Compound  Space group  System  Method  Theoretical band gap [eV]
Be2BO3H  R-3c  -  r2SCAN meta-GGA  6.70
C2H9N11O8  C2/c  under 1 GPa pressure  DD-r²SCANH  6.19